Simulation summary

oxidative addition reaction MoBr4 + CH3CH2I → Mo(C2H5)Br4I in the gas phase / ωB97X-D3(BJ) / Hirshfeld charge of Mo in the first reactant 0.49 e / reacting C-I bond distance in reactant 2 2.13 Å / Mayer bond order in reactant 2 of the C–I bond involved in the reaction 1.03 / Hirshfeld charge of the reacting C atom in the second reactant -0.08 e